- cubic YPt3(100)/hexagonal Ru(10-10) stack: r²SCAN+rVV10 work of separation per unit area 4.48 J m⁻², shortest nearest-neighbour distance across the interface 2.47 angstrom, CPD 0.505 eV